Calculated properties

Ni2MnGa [C2/m] was studied in r²SCAN, where its logarithmic volume derivative of the magnetic moment equals 0.48 and its incompressibility K equals 167 GPa. Experiment gives Ni2MnGa (L2_1, Fm-3m) a bulk modulus of 146 GPa.
manganese gallium fluoride (MnGaF5) [#15] was studied in r2SCAN+U, where its logarithmic volume derivative of the magnetic moment equals 0.02 and its incompressibility K equals 86.5 GPa.
MoCo2Ir [Cmcm] was studied in r²SCAN, where its logarithmic volume derivative of the magnetic moment equals 2.31 and its incompressibility K equals 265 GPa.
Sr8Ga2Sn intermetallic [#12] was studied in r²SCAN, where its logarithmic volume derivative of the magnetic moment equals 0.60 and its incompressibility K equals 18.6 GPa.